Within PBEsol, Pd5Y2Si2 in P4/mmm, no. 123 is found to have a calculated energy band gap of 0.0 eV.
Sb6S4Se2Te3 in Cm, no. 8 was studied in r2SCAN+rVV10, where its calculated energy band gap equals 0.5 eV.
RuSn3Pb5 in Amm2 was studied in HSE06, where its calculated energy band gap equals 0.0 eV.
Within HSE06, Ba3Nb2CrO9 in P-3m1 is found to have a calculated energy band gap of 0.0 eV.
Within r2SCAN, ZnMgSSe in Pm, no. 6 is found to have a calculated energy band gap of 2.6 eV.
Within rVV10, a sheet of Ni5AsTe2 in I4/mmm (1 layer) is found to have a calculated energy band gap of 0.0 eV.
TiRhSi in Pnma was studied in HSE06, where its calculated energy band gap equals 0.0 eV.
Within PBEsol, a Ru2Mg2P(100) slab in P4/mbm, no. 127 (6.0 Å slab) is found to have a calculated energy band gap of 0.0 eV.
The (11-20) surface of Cd3Zn2SSe4 in R3m (8.3 Å film) was studied in optPBE-vdW, where its calculated energy band gap equals 1.5 eV.
Within GW (G0W0 from r2SCAN), GaMnCuSeS2 in P1, no. 1 (remark: not the ground state) is found to have a calculated energy band gap of 1.2 eV.
a NiPt5Ge4(010) slab in Amm2, no. 38 (3.5 Å slab) was studied in r2SCAN (remark: doubtful: the gap is so narrow that the bands may be crossed or inverted), where its calculated energy band gap equals 0.1 eV.
The (11-20) surface of LiRuO3 in R-3c (5.1 Å film) was studied in PBEsol+DMFT, where its calculated energy band gap equals 0.0 eV.